Simulation summary

formula; case; theory; average Al–C bond length over 3 bonds to the defect Al [angstrom]
4H-silicon carbide; vacancy-Al pair (V_C–Al_Si), 4H, q = -2, Cs symmetry; PBEsol at r2SCAN's lattice; 2.055